With SCAN, we obtain for RuPtNi3Al5 [P4mm] a DOS within ~0.2 eV of EF of 0.406 states/eV per atom. Calculations on K2MoOCl5 [I4mm] (-1% uniaxial strain along [100]) with r2SCAN yield a hole conductivity effective mass (directional harmonic mean) of 2.111 m_e, a largest on-site spin moment of 0.879 Bohr magnetons, an energy relative to the unstrained structure of 0.237 meV atom⁻¹ and an axial stress under uniaxial loading (tensile positive) of -0.224 GPa. With PBEsol, we obtain for Eu2Au4GaGe3 [P-4m2] a calculated band gap Eg of 0.00 eV. With N12, we obtain for ordered In0.5Sc0.5N [P-6m2, hexagonal] a calculated band gap Eg of 0.47 eV. Calculations on neon [Im-3m, cubic] (ε_biax = +1% in the (001) plane) with HSE06+D3 (remark: doubtful: two programs disagree under rVV10) yield a volume per atom of 18.1 A^3/atom. Calculations on C2HfTi2 [P3m1, trigonal] with r2SCAN yield a volume per atom of 13.3 A^3/atom. Calculations on AgPtCuAl5 [P4mm] (+0.75% uniaxial strain along [001]) with HSE06 yield a DOS within ~0.2 eV of EF of 0.253 states/eV per atom. With r2SCAN, we obtain for AgPtSn6 [R-3, rhombohedral] a volume per atom of 25.2 A^3/atom. Calculations on Mg2O6ScV [R3, rhombohedral] with PBEsol yield a formation energy from the elements of -2.88 eV atom⁻¹. With PBEsol, we obtain for Ca2Ni2O5 [P4/mmm, tetragonal] (ε_biax = +2.4% in the (110) plane) a DOS within ~0.2 eV of EF of 0.590 states/eV per atom, an energy relative to the unstrained structure of 10.38 meV atom⁻¹ and a mean in-plane stress σ∥ (positive = tensile) of 6.215 GPa. With mTASK, we obtain for F4La2SrTe2 [I4/mmm, tetragonal] a calculated band gap Eg of 1.70 eV. Calculations on ordered Mg0.5Hg0.5PbAs2 [I-4, tetragonal] (ε_biax = +0.5% in the (001) plane) with mBJ yield a calculated band gap Eg of 0.00 eV.